First-principles data

interstitial H near the interfaces of HfO₂ on an interfacial SiO₂ layer on Si(001), 1.0 Å from interface 1 into the Si, upper Si(001)–SiO₂ interface, q = +1: bonded to 2 Si, q = -1: bonded to 1 Si; r2SCAN (remark: one site in one model; shallow levels aren't counted; probably a metastable form; its depth differs with its charge); q(E_F = E_VBM), Si 1 e; equilibrium charge state at E_F = E_C in Si -1 e
a Si vacancy near the interface of SiO2 on Si(001) under 1.5% biaxial tension, 2.1 Å into the Si from interface 1, at a site bonded to 4 Si; HSE06 (remark: one site in one model; shallow levels aren't counted; the defect moves or rebonds away from this site; includes a wider rearrangement of the stack); q(E_F = E_VBM), Si 2 e; equilibrium charge state at E_F = E_C in Si 0.00 e
single Si vacancy in the near-interface region of Si₃N₄ on (001)-oriented Si, 9.3 Å into the Si from interface 2, Si coordination 4; HISS (remark: one site in one model; shallow levels aren't counted; a nearby site is lower; a lower state of another sort isn't counted; the defect moves or rebonds away from this site); q(E_F = E_VBM), Si 2 e; equilibrium charge state at E_F = E_C in Si -2 e